A Ge_{i} center in zinc-blende SiGe [F-43m, cubic] (ordered alloy, ground-state structure in each charge state) was studied in DFT-HSE06 (remark: not checked against measurements), where its formation energy relative to the unstrained crystal at -1.5% hydrostatic volume strain, charge +2, Fermi energy at the valence band edge equals 162 meV, its formation energy relative to the unstrained crystal at +1.5% hydrostatic volume strain, charge +2, Fermi energy at the valence band edge equals -156 meV, its formation energy shift for q = +2 at EF = EV under -2% in-plane biaxial strain on (001), energetically preferred orientation equals 474 meV, its formation energy shift for q = +2 at EF = EV under +2% in-plane biaxial strain on (001), energetically preferred orientation equals 74 meV, its ΔE_form (-1% strain, uniaxial stress ∥ [110], q = +2, EF at VBM, most stable orientation) equals 207 meV and its ΔE_form (+1% strain, uniaxial stress ∥ [110], q = +2, EF at VBM, most stable orientation) equals 16 meV.
A Ga atom (bonded to 3 Cl, and to N of the surface) of intact adsorbed GaCl3 on β-Si3N4(0001) (6.0 NH2/nm², 6.0 NH/nm²) (θ = 0.67 nm⁻²) was studied in r²SCAN+rVV10, where its min. Ga-Cl bond distance equals 2.16 Å, its longest Ga-Cl bond distance equals 2.17 Å, its adsorbate–substrate bond distance d(Ga–N) equals 1.97 Å and its Δz above the uppermost heavy atom of the adsorbate-free surface equals 1.9 Å.
(CH3)3CNH2* on tetragonal MoSi2(110) (Mo/Si termination) was studied in detailed balance with unit sticking on optB88-vdW//rev-vdW-DF2 (remark: the same calculation in rev-vdW-DF2 missed its lab check on binding energies), where its log₁₀ of the desorption rate coefficient in s⁻¹ at 200 °C equals 3.0, its log₁₀ of the desorption rate coefficient in s⁻¹ at 300 °C equals 5.4 and its log₁₀ of the desorption rate coefficient in s⁻¹ at 400 °C equals 7.1.
A Ga_{Ge} center in rutile germanium dioxide [P42/mnm, tetragonal] (charge -1, atom: Ge with 6 O at 1.85 to 1.92 Å, 2.9 Å from the defect) was studied in HSE06 ΔSCF on r²SCAN geometries (remark: such values missed their lab check), where its ΔBE(Ge 2p) vs. defect-free bulk equals -0.47 eV.
Rh(CH3NC(CH2)NCH3)(CO)2 adsorbed on Si-terminated MnP-type RhSi(011) (axes b < a < c) was studied in rev-vdW-DF2, where its shortest Rh–Si bond length between adsorbate and surface equals 2.40 Å, its shortest Rh(adsorbate)–Rh(surface) bond length equals 2.79 Å, its shortest C–Si bond length between adsorbate and surface equals 1.96 Å, its shortest N–Si bond length between adsorbate and surface equals 1.83 Å, its shortest C–Rh bond length between adsorbate and surface equals 2.05 Å and its length of the C–C bond in the adsorbed state equals 1.49 Å.
Within DFT-HSE06, O_i in a-In-Ga-Zn-O (In:Ga:Zn = 4:2:3) (average over sites) (remark: a learned potential made the glass; not checked against measurements, and a related check on crystals missed) is found to have a trap level Et − Ev (2-/0) of 1.47 eV.
a Pca2_1 Hf0.5Zr0.5O2 (101) slab in vacuum (12 cation layers) ([001] polar axis, Hf and Zr on alternating atomic planes, pristine surfaces) was studied in r²SCAN+rVV10 (remark: not checked against measurements; it may have no barrier to the lower form; only metastable; the k-mesh can miss a band edge), where its ionisation energy of the positively polarised face equals 3.36 eV, its IP on the negative side of the polarization equals 6.72 eV, its Eea (positively polarised face) equals 1.83 eV, its depth of the conduction band minimum below the vacuum level of the negative polar face equals 5.18 eV and its calculated electronic band gap (counting any surface states) equals 1.5 eV.
Within DFT-r2SCAN, an O atom (bonded to 2 In and 1 Zn; 3.29 Å from the defect) at an O vacancy holding one H (charge +1; as H on metal; the missing O was bonded to 1 In and 3 Zn; nearest metals Zn at 2.0 Å, Zn at 2.1 Å, Zn at 2.4 Å, In at 2.5 Å and In at 3.0 Å) in amorphous In-Ga-Zn-O (In:Ga:Zn = 3:1:1) (remark: such values missed their lab check; a learned potential made the glass) is found to have a nuclear quadrupole coupling constant C_Q of ¹⁷O of 3.37 MHz and a quadrupolar asymmetry parameter ηQ of 0.56.
gaseous Ir(hfac)(CO)2 (name: dicarbonyl(hexafluoroacetylacetonato)iridium) was studied in binary-encounter-Bethe (BEB) theory on Hartree-Fock orbitals with an ωB97M-V threshold (remark: not checked against measurements; Hartree-Fock's electronic state may differ from DFT's), where its total electron impact ionisation cross-section at 10 eV equals 0.141 Å², its total electron impact ionisation cross-section at 12 eV equals 0.619 Å², its total electron impact ionisation cross-section at 15 eV equals 1.89 Å², its total electron impact ionisation cross-section at 20 eV equals 4.57 Å², its total electron impact ionisation cross-section at 30 eV equals 11.8 Å² and its total electron impact ionisation cross-section at 50 eV equals 20.0 Å².
Within PBEsol on rescaled r²SCAN geometries, a free-standing 3.06 nm thick (100) film of Al3Sc [Pm-3m] (15 atomic layers, both faces Al-terminated, 300 K, current along [011]) (remark: not checked against measurements) is found to have a Sharvin conductance per width GSh/W at a Fermi-level offset of -0.2 eV of 20.9 G₀/nm, a Sharvin conductance per width GSh/W at a Fermi-level offset of -0.1 eV of 20.6 G₀/nm, a Sharvin conductance per width GSh/W at a Fermi-level offset of +0.1 eV of 19.3 G₀/nm and a Sharvin conductance per width GSh/W at a Fermi-level offset of +0.2 eV of 19.3 G₀/nm.
An O atom (bonded to 4 In at 2.12 to 2.43 Å) in amorphous In-Ga-Zn oxide (In:Ga:Zn = 10:1:1) (defect-free, quenched sample 1) was studied in HSE06 on r²SCAN geometries (remark: such values missed their lab check; a learned potential made the glass), where its nuclear quadrupole coupling constant C_Q of ¹⁷O equals 2.19 MHz.
Within r²SCAN on r²SCAN+rVV10 geometries, a C atom (bonded to N and 2 C; C-N 1.36 Å, C-C 1.39 to 1.41 Å) of intact adsorbed benzotriazole on clean Cu(111) surface (θ = 1.14 nm⁻²) is found to have a Bader charge on C in the ground state of 0.34 e, a q_Bader(C) with the core hole (hole charge included) of -0.82 e and an extra electrons in the adsorbate's Bader volumes with the core hole relative to the ground state (overestimate of charge transfer) of 0.85.
H_{i}-H_{i} in A-lanthanum oxide (charge -1, spin 1/2, about C2 symmetry, nucleus: O with 4 La at 2.30 to 2.43 Å and 2 H at 2.46 to 2.55 Å, 2.46 Å from the atom with the most spin, mean of 2 alike) was studied in DFT-HSE06 (remark: this charge is never the stable one), where its spin-up minus spin-down p occupation in the atom's PAW sphere equals 0.047 electrons.
Within DFT-PBEsol, wurtzite GaN with Sc on 25% of the cation sites ((0001) film at +2% biaxial strain, one quasi-random Ga36Sc12N48 cell, single domain) (remark: not checked against measurements) is found to have an elastic stiffness coefficient c11 (Voigt notation) of 265 GPa, an elastic stiffness coefficient c12 (Voigt notation) of 117 GPa, an elastic stiffness coefficient c13 (Voigt notation) of 107 GPa, an elastic stiffness coefficient c33 (Voigt notation) of 215 GPa and an elastic stiffness coefficient c44 (Voigt notation) of 83 GPa.
Within ωB97M-V//PBE0-D3(BJ), the gas-phase reaction ZrCp(NMe2)3 + H2O → Zr(NMe2)3(OH) + CpH (remark: not checked against measurements) is found to have a heat of reaction at 298 K (ΔH, negative if exothermic) of 26.8 kJ mol⁻¹, a Gibbs free energy change of the reaction at 298 K and 1 bar of 7 kJ mol⁻¹, a Gibbs free energy change of the reaction at 500 K and 1 bar of -6 kJ mol⁻¹ and a Gibbs free energy change of the reaction at 700 K and 1 bar of -18 kJ mol⁻¹.
Within r²SCAN+rVV10, free-standing TiO2 in the rutile structure (P42/mnm, (001) slab, thickness = 10 cation layers) (2×2 cell of area 84 Å², 4 O on each side replaced one-for-one with NH) (remark: not checked against measurements) is found to have an average bond distance in metal layer 1 counting inward from the surface (mean of top and bottom) of 1.857 Å, an average bond distance in metal layer 2 counting inward from the surface (mean of top and bottom) of 1.910 Å, an average bond distance in metal layer 3 counting inward from the surface (mean of top and bottom) of 1.957 Å, an average bond distance in metal layer 4 counting inward from the surface (mean of top and bottom) of 1.937 Å and an average bond distance in metal layer 5 counting inward from the surface (mean of top and bottom) of 1.947 Å.